Computed values

Pd$_{2}$Si (dipalladium silicide) [P$\bar{6}$2m], Pd excess of 0.2 at.% | PBEsol + transition-state theory with r2SCAN vibrations (remark: the same calculation in r2SCAN missed its lab check on diffusion in compounds; may not be converged with the cell's size; the crystal distorts easily, so it may depend on the cell; a lower path may exist) | activation energy for net-transport (non-tracer) diffusion of whole formula units along the c axis at 300 °C 0.65 eV
Si(111), with one OH on each top Si atom, recoil ejection of H from the surface, H recoil perpendicular to and away from the surface, site 0.01 Å below the outermost atom, 1 H–O surface bond, cell area 1.15 nm², 0 K | r2SCAN+rVV10 on r2SCAN geometries (remark: the same calculation in r2SCAN missed its lab check on differences between elements' cohesive energies) | energy cost of removing a neutral hydrogen atom with all atomic positions fixed 4.54 eV
gaseous BMe(PH3)⁺, doublet, rearranged, cation of: methyl(phosphine)boron | ωB97X-D3(BJ) (remark: a structure keeps a stray imaginary mode) | charge on the B atom from Hirshfeld population analysis (HPA) 0.23 e | integrated spin density on the B atom (Hirshfeld partitioning) 0.08
Al2O3 on GaN(0001), Ga atom (bonded to 4 N at 1.94 to 1.95 Å; 6.1 Å into the GaN from the interface at the Ga face (0001) of GaN) in a stack | HSE06 ΔSCF (remark: atoms' shifts narrowly missed their lab check; one small model of the interface; the glass has partly ordered) | Ga 2p core-level shift with respect to the mean binding energy in the GaN interior 0.00 eV
polar orthorhombic hafnium(IV) oxide [Pca2$_{1}$], Ti–N defect pair (Ti$_\text{Hf}$–N$_\text{O}$), global-minimum configuration found for each charge state | hybrid DFT (HSE06) (remark: not checked against measurements) | formation enthalpy change ΔH$_{f}$ of the defect (q = +1, E$_{F}$ = E$_{VBM}$) at -1.5% hydrostatic volumetric strain -30 meV | formation enthalpy change ΔH$_{f}$ of the defect (q = +1, E$_{F}$ = E$_{VBM}$) at +1.5% hydrostatic volumetric strain 13 meV | formation energy at -2% (001) biaxial strain relative to the unstrained crystal, charge state +1, Fermi level at the valence band maximum -146 meV | formation energy at +2% (001) biaxial strain relative to the unstrained crystal, charge state +1, Fermi level at the valence band maximum 56 meV | ΔE$_{f}$ (q = +1, E$_{F}$ = E$_{VBM}$) at -1% strain under uniaxial stress along [100] -49 meV | ΔE$_{f}$ (q = +1, E$_{F}$ = E$_{VBM}$) at +1% strain under uniaxial stress along [100] 38 meV
α-quartz SiO2 [P3221], Ge on Si's site next to Mg on Si's site, charge -2 | DFT (r2SCAN) | Bader partial charge q on one silicon atom lying 4.6 Å from the defect center 3.25 e | Bader partial charge q on one oxygen atom lying 5.0 Å from the defect center -1.63 e
wurtzite zinc monoxide [P6$_{3}$mc], vacancy–Ti defect pair (V$_\text{Zn}$–Ti$_\text{Zn}$), ground-state configuration along the migration path | hybrid DFT (HSE06) (remark: a rival form or path lies close; not checked against measurements) | defect relaxation volume for q = 0 4.0 Å3
wurtzite GaN [P63mc], interstitial Ir, net spin 0 μB at charge +1 and 1 μB at charge 0 | HISS (remark: a lower electronic state was found; such values missed their lab check) | full width at half maximum of the emission band at 0 K for electron capture at charge +1 0.28 eV | emission bandwidth at 0 K for hole capture by a center of charge 0 0.30 eV
gaseous GeH(NMe2), name: (dimethylamido)hydridogermanium | ωB97M-V//ωB97X-D3(BJ) | Ge 4p character of the excess-electron orbital in the relaxed anion 87 % | N 2p character of the excess-electron orbital in the relaxed anion 8 % | contribution from outside the free atoms' occupied shells to the extra electron's orbital in the optimised anion 4 % | √⟨r²⟩ of the excess-electron orbital at the anion's equilibrium structure 2.3 angstrom
diamond (carbon), substitutional F (F$_\text{C}$), -1 charge state with 2 unpaired e⁻, excluding scattering by free carriers | r2SCAN + T-matrix and Boltzmann transport (remark: this method missed its lab check on dopants that give free carriers; leaves out scattering by the defect's spin or reorientation) | defect concentration giving Δκ$_{L}$/κ$_{L}$,0 = −10% at 300 K 1.7e+18 cm^-3 | defect concentration giving Δκ$_{L}$/κ$_{L}$,0 = −50% at 300 K 2.2e+19 cm^-3
surface-hydroxylated hexagonal La$_{2}$O$_{3}$(0001) with a rearranged, OH-bearing structure, after replacement of 5.0 × 10¹⁴ OH/cm² with F, reaction OH(surface) + HF(g) → F(surface) + H2O(g), 1.20 nm² surface cell | rev-vdW-DF2//r2SCAN+rVV10 (remark: not checked against measurements) | mean reaction energy between zero coverage and this coverage -0.82 eV | mean differential reaction energy over the coverage step from 2.5 per nm² to this coverage -0.77 eV
Pca2₁ ZrO$_{2}$ with 12.5% Ga on cation sites, compensated by vacancies on 3.12% of O sites, film orientation (001), 0% biaxial strain, Zr$_{28}$Ga$_{4}$O$_{62}$ simulation cell, one quasi-random structure | r2SCAN+rVV10 (remark: the polar phase is strongly distorted) | volume per cation 33.68 Å3 | average polar anion displacement relative to the fluorite structure 0.166 angstrom | mean of the two in-plane normal stresses (positive in tension) 0.0 GPa
a-InGaZnO$_{4}$ (low density, 5.24 g/cc), O atom (bonded to 2 In, 1 Ga and 1 Zn; 2.82 Å from the defect) at interstitial H (charge -1; as a hydroxyl; nearest metals In at 2.6 Å, In at 2.6 Å, Ga at 2.7 Å, Ga at 2.8 Å and In at 2.8 Å) | DFT (r2SCAN) (remark: such values missed their lab check; a learned potential made the glass; metals trap two of the electrons, and in HSE06 such forms are almost never as stable as charge +1) | ¹⁷O quadrupole coupling C_Q (eQV_zz/h) -1.91 MHz | η (EFG) 0.16
dissociation step *SiCl2SiCl3 → *SiCl3 + *SiCl2 on the (100) facet of CoSi terminated by both Co and Si | harmonic transition-state theory on rev-vdW-DF2 (remark: this method missed its lab check on barriers; an adsorbate has partly split; the saddle has no imaginary mode on a rigid slab; the barrier may be far too high, as the path may not begin at the reactant's lowest pose) | decadic logarithm of the forward rate coefficient in s⁻¹ at 200 °C 8.4 | decadic logarithm of the forward rate coefficient in s⁻¹ at 300 °C 9.2 | decadic logarithm of the forward rate coefficient in s⁻¹ at 400 °C 9.7
amorphous Ga2O3, Ga atom (bonded to 4 O; 2.80 Å from the defect) at interstitial H (charge +1; as a hydroxyl; nearest metals Ga at 2.3 Å, Ga at 2.6 Å, Ga at 2.7 Å, Ga at 2.8 Å and Ga at 2.9 Å) | LAK on r2SCAN geometries (remark: such values missed their lab check; a learned potential made the glass; includes a lasting rearrangement of the glass) | ⁷¹Ga quadrupole coupling C_Q (eQV_zz/h) -21.9 MHz
H$_{2}$PO$_{4}$⁻-induced splitting of Si(OH)$_{2}$F-OSiH$_{3}$ (SiO$_{2}$ model cluster) at its Si–O bond under aqueous conditions, plus 3 explicit H2O, etchant conc. 1 M, proceeding associatively | r2SCAN-D4/SMD//B3LYP-D4 (remark: this method missed its lab check) | Gibbs free energy of the reactant complex relative to the separated reactants at 25 °C -3.2 kJ mol⁻¹ | Gibbs energy of activation Δ‡G for TS1 measured from the isolated reactants (formation of the Si-O bond, 25 °C) 11.9 kJ mol⁻¹ | Gibbs free energy of the first intermediate (adduct) relative to the separated reactants at 25 °C 2.2 kJ mol⁻¹ | relative free energy at 25 °C of the adduct formed as the second intermediate, with the sum of the isolated reactants set to zero 37.1 kJ mol⁻¹ | ΔG(separated reactants → Si-O cleavage TS3) at 25 °C 40.9 kJ mol⁻¹ | free energy of the product complex with respect to the isolated reactants at 25 °C 3.3 kJ mol⁻¹